Calculated properties

| compound | space group | system | theory | remark | result |
|---|---|---|---|---|---|
| amorphous InGaZnO4 | - | In atom (neighbours O at 2.01, 2.10 and 2.15 Å; H at 1.78 Å; nearest metal Ga at 3.17 Å; 1.78 Å from the defect) at an O vacancy holding two H (charge 0; as two H on metals; the missing O was bonded to 3 In and 1 Zn; nearest metals In at 2.1 Å, In at 2.3 Å, Zn at 2.3 Å, In at 2.4 Å and Zn at 2.9 Å) | r2SCAN ΔSCF | not checked against measurements; a learned potential made the glass; includes a lasting rearrangement of the glass | In 3d chemical shift in binding energy, referenced to the average of all In sites in the defect-free film 0.13 eV |
| the gas-phase protolysis MoO2I2 + HCOOH → MoO2(HCOO)I + HI | - | - | PW6B95-D3(BJ)//ωB97X-D3(BJ) | the same calculation in ωB97M-V missed its lab check on activation energies | enthalpy of activation at 298 K (singlet pathway, from separated reactants) 51.2 kJ mol⁻¹ |
| tin-doped 4H-SiC (P6_3mc) with [Sn_C] = 3.8×10²⁰ cm⁻³ (0.781% of that sublattice) | - | periodically repeated neutral dopants, h site coordinated by 4 Si, r2SCAN lattice constants of the pristine host, site symmetry 3m, no SOC | DFT (r2SCAN) | the same calculation in HSE06 missed its lab check; another form is close in energy, and other methods may prefer it; other states lie between the host-like edges | computed Eg(doped) − Eg(undoped), taken between host-like band edges 0.046 eV |
| CO_ad → Cad + O_ad on the (10-11) surface of Ru | - | - | optB88-vdW//rev-vdW-DF2 | not checked against measurements | reaction energy for separately adsorbed reactants and products -0.69 eV |
| the 180° domain wall on (100) in polar orthorhombic (Pca21) HfO2 | - | with the tetragonal pattern kept and the polar layers shifted by half a cell, at -1% biaxial strain across the polar axis | r2SCAN+rVV10 | - | average bond length of Hf in the domain interior 2.134 Å; mean bond distance around Hf atoms at the domain wall 2.142 Å; mean hafnium bond length at the transition state of the moving domain wall 2.145 Å |
| bare (111) face of copper | - | HfCl4 adsorbed on a full inhibitor layer of pyridine (bound by pyridine → C5H4N* + ½ H2; 4.7 per nm²), less one molecule per cell,, cell footprint 1.48 nm² | transition-state theory on r2SCAN+rVV10 | not checked against measurements; it binds more strongly between the inhibitors; rates may be too high at low temperature; with estimated vibrations | Arrhenius Ea for molecular desorption at 250 °C 0.62 eV; log₁₀ of the Arrhenius prefactor for desorption of the intact molecule, in s⁻¹, at 250 °C 16.0; log10 k_des (k_des in s⁻¹) for desorption of the intact molecule at 150 °C 8.6; log10 k_des (k_des in s⁻¹) for desorption of the intact molecule at 250 °C 10.0; log10 k_des (k_des in s⁻¹) for desorption of the intact molecule at 350 °C 10.9 |
| vapor-phase HI addition to MoO2F2 producing MoO(OH)F2I | - | - | transition-state theory with Eckart tunneling on ωB97M-V//ωB97X-D3(BJ) | not checked against measurements; may be far slower at low pressure | log10 rate constant (cm3 molecule-1 s-1, 100 °C, high-P limit) -21.8; log10 rate constant (cm3 molecule-1 s-1, 200 °C, high-P limit) -20.1; log10 rate constant (cm3 molecule-1 s-1, 300 °C, high-P limit) -18.9; log10 rate constant (cm3 molecule-1 s-1, 400 °C, high-P limit) -18.0 |
| zinc blende GaAs | #216 | V(As), total spin moment of 0 μB in the +3 charge state and 1 μB in the +2 charge state | HISS | one charge is never the lowest (negative U); other motions may carry the capture; such barriers missed their lab check, and real ones can be far lower | Marcus barrier for electron capture in charge state +3 0.57 eV |
| indium-doped wurtzite Al0.83Sc0.17N (16.7% of cation sites) | - | zero external stress, random alloy modelled by one Al32Sc8In8N48 SQS, no domain walls | DFT (LDA) | not checked against measurements | second-order elastic constant C11 311 GPa; second-order elastic constant C12 142 GPa; second-order elastic constant C13 125 GPa; second-order elastic constant C33 273 GPa; second-order elastic constant C44 88 GPa |
| clean (110) surface of NiAl | - | surface Al atom (bonded to 6 Ni and 3 Al, and to N of the adsorbate; 0.1 Å above the adsorbate-free surface's top heavy atom) beside intact adsorbed benzotriazole, surface coverage 1.08 nm⁻² | r2SCAN ΔSCF on r2SCAN+rVV10 geometries | its lab check passed, but had no case like this; its calibration, in a metal, may not carry over | Al 2p3/2 XPS peak position on a Fermi-referenced binding-energy scale calibrated with one measured line 72.82 eV |
| bare Mo(110) | - | reaction MoOCl4 → MoOCl3* + Cl* at a full inhibitor layer of ethanol (bound by EtOH → C2H5O* + ½ H2; 5.9 per nm²), 1.54 nm² cell, gas at 10 Pa | transition-state theory on optB88-vdW//r2SCAN+rVV10 | not checked against measurements; an upper limit; the inhibitors move aside, over an unknown barrier; with estimated vibrations | log10 of the reactive sticking probability at 400 °C 0.0 |
| Hf(OiPr)4 adsorbed on hydroxylated anatase TiO2(001), with 4.7 terminal OH per nm² | - | non-dissociative adsorption, θ = 0.39 nm⁻² | HSE06-D3//r2SCAN+rVV10 | not checked against measurements; distant slab atoms move, so it may depend on the cell's size; the real surface's reconstruction is left out; counts from the monomer, though the vapour can be largely dimers | energy of adsorption, negative when adsorption is favorable -2.62 eV |
| RuAl | #221 | P(i) | RPBE | not checked against measurements; a host atom left its site as it relaxed; may not be converged with the cell's size | formation energy above that of the most favorable P site, at the Ru-rich extreme where the formation energy of a native defect falls to zero 4.21 eV; formation energy above that of the most favorable P site, at the Al-rich extreme where the formation energy of a native defect falls to zero 3.17 eV; formation energy above that of the most favorable P site, for chemical potentials at the middle of their allowed range 3.69 eV |
| In-Ga-Zn oxide (amorphous, 3:1:2 metal atomic ratio) | - | H atom (neighbours Zn at 1.63 Å (which has 3 O), In at 1.90 Å (5 O); nearest O at 2.58 and 2.66 Å) at an O vacancy holding two H (charge 0; as two H on metals; the missing O was bonded to 1 In, 1 Ga and 2 Zn; nearest metals Zn at 1.9 Å, Ga at 1.9 Å, Zn at 2.2 Å, In at 2.8 Å and Ga at 3.4 Å) | DFT (r2SCAN) | such values missed their lab check, which had only other elements; a learned potential made the glass | nuclear quadrupole coupling constant C_Q of ²H 0.088 MHz; ηQ 0.04 |
| aqueous cleavage of the Sn-O bond of Sn(OH)3-OSi(OH)3 (a cluster model of a silicate of Sn) by acid hydrolysis with H3O⁺ | - | 3 extra explicit H2O, [etchant] = 1 M, hydrolysis pathway | r2SCAN-D4/SMD//B3LYP-D4 | this method missed its lab check; the change with temperature is unreliable; the metal has fewer neighbors than in many solids, so may react far more easily than its film; the metal may hold too few waters; ωB97M-V's barriers on metals are below measured ones; forms with a further bridge, which can be much lower, were left out | log10 k (Eyring, per bond, k in s⁻¹, 80 °C, 1 M etchant) 6.1; log10 k (Eyring, per bond, k in s⁻¹, 160 °C, 1 M etchant) 7.3 |
| amorphous MoO3 with 4.1 OH/nm² (model of the native oxide on Mo) | - | full inhibitor layer of aniline (bound by aniline + OH* → C6H6N* + H2O), inhibitor coverage 2.7 nm⁻² (molecules), 1.46 nm² cell | r2SCAN+rVV10 | one patch of a glass that a learned potential made; this layer may not form | widest pinhole diameter upon removal of the most weakly adsorbed molecule 5.6 Å; fraction of the surface shadowed by the molecules' van der Waals spheres 0.70; diameter of the largest opening between the molecules 3.8 Å; mean height of the topmost atoms of the molecules above the surface 3.8 Å |
| Ag-for-Ta substitution in amorphous TaC | - | mean across local environments, one per site | DFT (r2SCAN) | not checked against measurements; a learned potential made the glass; other atoms move most in some hops; some hops don't start from their lowest state; only 2 sites gave a value; sites were chosen for an easy hop of the host's atom | activation barrier for a jump into an adjacent vacant Ta site 0.45 eV |
| gas-phase dissociation TMDSO → CH3SiH(O)CH3 + SiHMe2 | - | parent molecule: 1,1,3,3-tetramethyldisiloxane | ωB97M-V//ωB97X-D3(BJ) | not checked against measurements | bond dissociation energy D_0 5.78 eV |
| Si–O bond hydrolysis of the low-k SiCOH model cluster Si(CH3)(OH)2-OSi(OH)3 in liquid water | - | associative mechanism, in pure water, 3 extra water molecules treated explicitly | r2SCAN-D4/SMD//B3LYP-D4 | this method missed its lab check | ΔGRC relative to isolated reactants (T = 25 °C) -4.0 kJ mol⁻¹; free energy ΔG of the reaction intermediate referenced to infinitely separated reactants (adduct, 25 °C) 89.5 kJ mol⁻¹; free energy of the product complex with respect to the isolated reactants at 25 °C 12.9 kJ mol⁻¹ |
| zinc-blende InAs | F-43m | interstitial Li, charge +1, no free-carrier scattering | PBEsol (partly with r2SCAN force constants) + T-matrix and Boltzmann transport | the same calculation in r2SCAN missed its lab check on dopants that give free carriers; the defect's scattering is probably a little low; the host's gap nearly or wholly closes in this functional | defect concentration nd that lowers κL by 10% at room temperature 3.9e+19 cm^-3; defect concentration nd that lowers κL by 50% at room temperature 9.7e+20 cm^-3 |
| N dangling bond (backed by two Si and one Al) near the interface of Si3N4 on the polar faces of Al0.25Ga0.75N | - | 1.2 Å into the amorphous Si3N4 from interface 1, the metal face, (0001), of Al0.25Ga0.75N against Si3N4, total charge 0, reaction: N-H + H′2 → N-H′ + HH′ | HISS | one path at one site in one model; an end point may not be fully relaxed; the path dips below its end; not checked against measurements | product-state energy referenced to the isolated neutral passivated defect and gaseous H2 1.29 eV |
| gas-phase dissociative ionization e⁻ + Mo(PhEt)(CO)2 → Mo(PhEt)(CO) + CO⁺ + 2 e⁻ | - | PhEt: ethylbenzene | ωB97M-V//ωB97X-D3(BJ) | not checked against measurements | thermochemical reaction threshold ΔE(0 K) 16.09 eV |
| Tl interstitial in a-SiO2 | - | averaged over the lowest-energy site in each cell | HSE06 on r2SCAN geometries | not checked against measurements; a learned potential made the glass | (+/0) thermodynamic transition level above the valence band edge 5.98 eV |
| Ca,O-codoped wurtzite AlN with 4.17% of the cation sites occupied by Ca and 4.17% of the anion sites by O | - | fully relaxed Al46Ca2N46O2 supercell, one special quasi-random structure | hybrid DFT (HSE06) | - | static dielectric tensor component ε11 = ε22 at constant strain (3 ∥ c) 7.84; clamped static relative permittivity along the c axis 9.51 |